Computed values

## zinc-blende gallium nitride in F-43m
HSE06 results
magnetic moment per atom: 0.00 μB/atom

## nickel vanadium oxide (NiVO4) in C2/c
HSE06 results
remark: the magnetic order is undecided
magnetic moment per atom: 0.00 μB/atom

## calcium palladium silicide (CaPdSi) in P21/c
r2SCAN results
magnetic moment per atom: 0.00 μB/atom

## Sc3CuGa3 intermetallic in C2/m
r2SCAN results
magnetic moment per atom: 0.00 μB/atom

## Sr2NiIrO6 in I4/m
r2SCAN results
magnetic moment per atom: 0.00 μB/atom

## strontium indium phosphide (SrIn2P2) in P63/mmc
r2SCAN results
magnetic moment per atom: 0.00 μB/atom

## Th2Cu2Sn in P4/mbm
r2SCAN+rVV10 results
magnetic moment per atom: 0.00 μB/atom

## lithium titanium vanadium oxide (Li4Ti5V3O16) in P2/m
r2SCAN+U results
remark: the magnetic order is undecided
magnetic moment per atom: 0.00 μB/atom

## BaSrHfNbO6 in F-43m
r2SCAN results
remark: the magnetic order is undecided
magnetic moment per atom: 0.00 μB/atom

## Sn3S2Br2 in C2/m
r2SCAN+rVV10 results
magnetic moment per atom: 0.00 μB/atom

## Sr7Pt3 intermetallic in P63mc
r2SCAN results
magnetic moment per atom: 0.00 μB/atom

## sodium strontium arsenide (NaSrAs) in P-62m
r2SCAN results
magnetic moment per atom: 0.00 μB/atom

## thallium bismuth sulfide in R-3m
r2SCAN results
magnetic moment per atom: 0.00 μB/atom

## Ca7Sn3N2 in Cmmm
r2SCAN results
magnetic moment per atom: 0.00 μB/atom

## barium metaplumbate in Imma
r2SCAN0 results
magnetic moment per atom: 0.00 μB/atom

## K2TiO3 in Cmcm
HSE06 results
magnetic moment per atom: 0.00 μB/atom

## Nd4GeTe3 in I4/mmm
r2SCAN results
remark: 4f moments left out
magnetic moment per atom: 0.00 μB/atom

## cadmium diarsenide in P-3m1
r2SCAN+D4 results
magnetic moment per atom: 0.00 μB/atom

## Y3Rh3Ga8 intermetallic in Immm
r2SCAN results
magnetic moment per atom: 0.00 μB/atom

## Ca3AgZn intermetallic in P21/m
r2SCAN results
magnetic moment per atom: 0.00 μB/atom

## ordered Mg0.5Zn0.5O in Pna21
r2SCAN results
magnetic moment per atom: 0.00 μB/atom

## cadmium zinc sulfide (Cd2ZnS3) in Cmc21
r2SCAN results
magnetic moment per atom: 0.00 μB/atom

## CoRu3 intermetallic in P63/mmc
revTPSS results
magnetic moment per atom: 0.00 μB/atom

## Al11O15N in P1
HSE06 results
magnetic moment per atom: 0.00 μB/atom